Computed values

formula & space group & system & method & frequency of the lowest Γ-point optical mode (negative values denote imaginary frequencies) [cm^-1] \\
\hline
Cd$_2$Hg$_3$S$_3$Se$_2$ & No. 44 & +2.4% biaxial strain in the (001) plane & DFT-r2SCAN & 21.45 \\
Al$_3$CoGe$_2$Sc$_3$ & No. 189 & - & DFT-PBEsol & 168.1 \\